RuNi5 (space group Amm2) by DFT-r2SCAN → formation energy per atom 0.10 eV atom⁻¹
RuZn4 (space group I4/m), (110) surface, 17.7 Å film by DFT-r2SCAN → N(E) within ~0.2 eV of EF 0.289 states/eV per atom
Pb8SeS5Te2 (space group Fmm2) by EV93 (remark: doubtful) → hole effective mass mh* harmonically averaged over directions 0.202 m_e
YIrPtSi2(100) surface (space group P4/nmm), 10.2 Å thick film by optB88-vdW → workfunction 4.62 eV
Cs4HF3 (space group Pm-3m), neutral missing Cs atom (next to 6 F), 32-atom supercell, elemental reference states by DFT-HSE06 (remark: doubtful: it includes the strain energy of another functional's geometry) → ΔEf 3.63 eV
La2Pd2Pb (space group P4/mbm), Ni-on-Pd substitution, 1 in every 12 substituted by DFT-PBEsol → ΔE_sub 1.00 eV
TiCo4Al5 (space group P4/mmm), neutral Ti vacancy, 40-atom cell, from the pure elements by DFT-r2SCAN (remark: doubtful: it includes the strain energy of another functional's geometry) → ΔEf 2.26 eV
La4Cu2O(100) surface (space group I4/mmm), 12.3 Å thick film by DFT-r2SCAN → workfunction 2.49 eV
PdAg8 (space group I4/mmm), neutral Ag vacancy (next to 11 Ag and 1 Pd), 27-atom cell, Pd-rich by DFT-PBEsol → ΔEf 1.06 eV
MnNi3Zn2(10-10) surface (space group P-3m1), 3.5 Å thick film by DFT-PBEsol → workfunction 4.33 eV
Ga2Al4N3P3 (space group Cm), neutral Ga vacancy (3-fold site), 24-atom cell by r²SCAN+D3(BJ) (remark: doubtful: the moment doesn't fit the electron count, so bands are partly filled on this k-mesh) → theoretical largest gap near EF 0.839 eV, theoretical HOMO-LUMO gap 0.000 eV
BaCdOPo (space group P63mc) by DFT-PBEsol (remark: doubtful) → total (electronic + ionic) dielectric constant 15.3
Cd2Zn2SSe3 (space group Amm2), Te-on-Se substitution (site 2 of 2), 1 in every 12 substituted by PET-OMat-S (machine-learned potential) → ΔE_sub 0.55 eV
PbSnS3 (space group Pnma), (010) surface, 3.9 Å film by DFT-PBEsol → CBM depth below vacuum 3.87 eV
ZrCuSn (space group P-6m2) by DFT-PBEsol → theoretical energy gap 0.00 eV
Mg14MnBi (space group P-6m2) by HSE12s → N(E) within ~0.4 eV of EF 0.381 states/eV per atom, electron spin polarization in an energy window around EF -10.31 %, largest local spin magnetic moment μ_spin 4.789 μB
MgAcReO6(11-20) surface (space group P312), 5.2 Å thick film by DFT-HSE06 → theoretical energy gap 2.85 eV
Ag2Cu2Pd (space group Amm2) by DFT-r2SCAN → V/N 14.5 Å3/atom
ZrRuCoGa (space group F-43m), neutral missing Ga atom, 32-atom host supercell by DFT-PBEsol → N(E) within ~0.4 eV of EF 0.545 states/eV per atom
Ta5Nb6Pd (space group Immm) by optPBE-vdW → N(E) within ~0.4 eV of EF 1.046 states/eV per atom
Hf3Zr2Se10, nanosheet by mBEEF → CBM depth below vacuum 5.20 eV
La4MoSeS2Te8 (space group Cm) by r²SCAN+D3(BJ) → electron spin polarization in an energy window around EF -16.16 %, largest local spin magnetic moment μ_spin 1.028 μB
δ-Al3Ni2 (space group P-3m1), (11-20) surface, 8.0 Å film by DFT-PBEsol → specific surface energy 1.90 J m⁻²
Pt3Cu4(11-20) surface (space group R3m), 6.7 Å thick film by DFT-r2SCAN → average nearest-neighbor distance 2.502 Å, film thickness (nucleus to nucleus) 5.277 Å, shortest interatomic distance d_min 2.397 Å